MgCo5Ga4 (P4/mmm), (101) surface, 11.2 Å film by r2SCAN (remark: doubtful) -> net moment 0.30 μB/atom
Sc₂MoGa₅ (I4mm, no. 107), neutral molybdenum-on-gallium antisite (10-fold site), 32-atom simulation cell by r2SCAN -> mean outward shift of the defect site's first shell of neighbours -0.004 Å, largest shift of a host atom 0.176 Å
TiNi₈(110) (I4/mmm, no. 139), 15.8-Å-thick slab by r2SCAN -> work function 4.68 eV
MgCd₃B₈ (P6/mmm, no. 191) by LAK (remark: doubtful: it includes the strain energy of another functional's geometry) -> energy of mixing from MgB2 and CdB2 in the P6/mmm structure 23.19 meV/atom